{"formula": "TiGeSi", "sg": "Fdd2", "case": "under 4.5 GPa pressure", "xc": "GGA-PBE", "volume [Å³/atom]": 14.6}